First-principles data

Crystal  System  Theory  Remark  Result
cluster-model (Si10, H-capped, (111)-like) corner Si(OH)-Si bond under oxidation by ClO⁻ in aqueous solution  one-step oxidation, [etchant] = 1 M, 3 extra explicit H2O  ωB97M-V/C-PCM//B3LYP-D4  this method missed its lab check; only the oxidant's O transfer was searched, and its Cl transfer may be much faster  Gibbs free energy barrier at 25 °C (largest rise from the reactants or any preceding minimum) 35.9 kJ mol⁻¹; lg(k/s⁻¹) per bond from Eyring theory at 25 °C and c(etchant) = 1 mol/L 6.5
V_Si near the interface of SiO2 on a strain-relaxed Si0.75Ge0.25(001) substrate  3.8 Å into Si0.75Ge0.25 from interface 1, site bonded to 1 Ge + 3 Si, EF at the Si0.75Ge0.25 VBM, against Si  hybrid DFT (HSE06)  one site in one model; includes a wider rearrangement of the stack; the defect moves or rebonds away from this site; not checked against measurements  formation energy (q = 0) 2.10 eV
cleavage of the Sn–O bond in the tin-oxo resist model cluster Sn(CH3)(OH)2-OSn(OH)2CH3 by aqueous HF  3 added explicit waters, c(etchant) = 1 mol/L, via initial addition of the new group to the metal  ωB97M-V/SMD//B3LYP-D4  this method missed its lab check; the metal has fewer neighbors than in many solids, so may react far more easily than its film; the metal may hold too few waters; ωB97M-V's barriers on metals are below measured ones; forms with a further bridge, which can be much lower, were left out  Gibbs free energy barrier at 25 °C (largest rise from the reactants or any preceding minimum) 25.2 kJ mol⁻¹; lg(k/s⁻¹) per bond from Eyring theory at 25 °C and c(etchant) = 1 mol/L 8.4
amorphous 3:1:1 indium-gallium-zinc oxide  O atom (bonded to 4 In; 3.77 Å from the defect) at an O vacancy holding two H (charge +2; as one H on metal and a hydroxyl; the missing O was bonded to 4 In; nearest metals In at 2.1 Å, In at 2.5 Å, In at 2.6 Å, In at 3.1 Å and In at 3.7 Å)  LAK on r²SCAN geometries  such values missed their lab check; a learned potential made the glass  electric quadrupole coupling constant C_Q of the O-17 nucleus -1.21 MHz